Simulation summary

LiOH·H2O [Ama2] by r2SCAN+rVV10 -> shear modulus 19 GPa, Young's modulus 49 GPa
MgGa3Ru4B8O24 [R-3] by r²SCAN -> shear modulus 101 GPa, Young's modulus 260 GPa
Bi2In11Se16 [R-3m] by r2SCAN+rVV10 -> shear modulus 13 GPa, Young's modulus 34 GPa
Pr2O2Te [I4/mmm] by r²SCAN -> shear modulus 37 GPa, Young's modulus 96 GPa
Os2Re6HfScHo2 [P3m1] by r²SCAN -> shear modulus 68 GPa, Young's modulus 186 GPa
Ta2CN [P63/mmc] by r²SCAN -> shear modulus 183 GPa, Young's modulus 463 GPa
SnSr3I2 [Immm] by r2SCAN+rVV10 -> shear modulus 14 GPa, Young's modulus 34 GPa
Ga4Co3Fe [Im-3m] by r²SCAN -> shear modulus 88 GPa, Young's modulus 219 GPa
Mg4SnAs4 [P-43m] by r2SCAN+rVV10 -> shear modulus 24 GPa, Young's modulus 63 GPa
Al2Pa [P6/mmm] by r²SCAN -> shear modulus 80 GPa, Young's modulus 189 GPa
Ta2S [Pbcm] by r²SCAN -> shear modulus 78 GPa, Young's modulus 202 GPa
CdHg3Ta18Ti2 [P4mm] by r²SCAN -> shear modulus 58 GPa, Young's modulus 154 GPa
CuLa2LiO2Se2 [P-4m2] by r²SCAN -> shear modulus 42 GPa, Young's modulus 106 GPa
Cr2VC [Cmcm] by r²SCAN -> shear modulus 158 GPa, Young's modulus 403 GPa
antifluorite K2O [Fm-3m] by r²SCAN -> shear modulus 15 GPa, Young's modulus 39 GPa
NaTa7Nb2C9 [P4/mmm] by r²SCAN -> shear modulus 127 GPa, Young's modulus 316 GPa